According to DFT-PBEsol, Ag3P11 (space group Cm) (-1% biaxial strain in the (100) plane) has an E_onset (α = 10 μm⁻¹) of 1.621 eV, a power reflection coefficient at 589 nm of 43.46 %, a n at 589 nm of 4.501, a k at 589 nm of 1.257, a n at 193 nm of 1.627 and a k at 193 nm of 2.313.
According to EV93, Sr2TiPtO6 (space group Fm-3m) has an E_onset (α = 10 μm⁻¹) of 2.578 eV, a power reflection coefficient at 589 nm of 24.94 %, a n at 589 nm of 2.991, a k at 589 nm of 0.098, a n at 193 nm of 1.550 and a k at 193 nm of 1.150.
At the DD-RSH-CAM level, HfO3 (space group Cmcm) ((010) biaxial strain, ε = +1%) shows an E_onset (α = 10 μm⁻¹) of 10.06 eV, a power reflection coefficient at 589 nm of 7.953 %, a n at 589 nm of 1.786, a k at 589 nm of 0.000, a n at 193 nm of 1.924 and a k at 193 nm of 0.000.
At the DFT-HSE06 level, ordered IrAsTe0.25S0.75 (space group R3) shows an E_onset (α = 10 μm⁻¹) of 2.776 eV, a power reflection coefficient at 589 nm of 34.85 %, a n at 589 nm of 3.883, a k at 589 nm of 0.000, a n at 193 nm of 2.420 and a k at 193 nm of 2.615.
At the mTASK level, Ga2SeSTe (space group Cc) (applied [010]–[001] shear of +4.5%) shows an E_onset (α = 10 μm⁻¹) of 3.696 eV, a power reflection coefficient at 589 nm of 17.09 %, a n at 589 nm of 2.410, a k at 589 nm of 0.000, a n at 193 nm of 2.177 and a k at 193 nm of 1.488.
According to GW (G0W0@r2SCAN), ScSiO (space group R-3m) (on the lattice of YSiO) has an E_onset (α = 10 μm⁻¹) of 1.833 eV, a power reflection coefficient at 589 nm of 37.29 %, a n at 589 nm of 3.826, a k at 589 nm of 1.055, a n at 193 nm of 1.647 and a k at 193 nm of 1.794.
According to sX-LDA, Sr2SnPtO6 (space group Fm-3m) has an E_onset (α = 10 μm⁻¹) of 3.875 eV, a power reflection coefficient at 589 nm of 14.57 %, a n at 589 nm of 2.235, a k at 589 nm of 0.003, a n at 193 nm of 2.260 and a k at 193 nm of 1.166.
According to DFT-PBEsol, Ca4TeSF4 (space group Cmmm) (uniaxially strained by +1.2% along [010]) has an E_onset (α = 10 μm⁻¹) of 3.104 eV, a power reflection coefficient at 589 nm of 16.91 %, a n at 589 nm of 2.397, a k at 589 nm of 0.000, a n at 193 nm of 1.476 and a k at 193 nm of 1.558.
At the DFT-r2SCAN level, Zn3Se2Te (space group I-4m2) (uniaxially strained by +3% along [100], zero transverse strain) shows an E_onset (α = 10 μm⁻¹) of 2.890 eV, a power reflection coefficient at 589 nm of 23.87 %, a n at 589 nm of 2.899, a k at 589 nm of 0.175, a n at 193 nm of 1.793 and a k at 193 nm of 2.075.
At the DFT-HSE06 level, In7N2P5 (space group I-4m2) shows an E_onset (α = 10 μm⁻¹) of 2.021 eV, a power reflection coefficient at 589 nm of 28.71 %, a n at 589 nm of 3.217, a n at 193 nm of 1.856 and a k at 193 nm of 2.519.
At the HSE12 level, Ru2As3Bi (space group Pm) shows an E_onset (α = 10 μm⁻¹) of 1.516 eV, a power reflection coefficient at 589 nm of 47.21 %, a n at 589 nm of 4.978, a k at 589 nm of 1.407, a n at 193 nm of 1.625 and a k at 193 nm of 3.117.
At the DFT-r2SCAN level, ordered CuCNSe0.5S0.5 (space group P3m1) shows an E_onset (α = 10 μm⁻¹) of 3.337 eV, a power reflection coefficient at 589 nm of 17.30 %, a n at 589 nm of 2.424, a k at 589 nm of 0.001, a n at 193 nm of 1.630 and a k at 193 nm of 0.712.